Simulation summary

Task: estimate the r2SCAN+rVV10 with HSE06 band edges result for a monoclinic Te2O5(10-1)/trigonal BaMg2Bi2(0001) heterostructure.
Answer: VBM of Te2O5 relative to BaMg2Bi2 -2.47 eV and CBM of Te2O5 relative to BaMg2Bi2 0.30 eV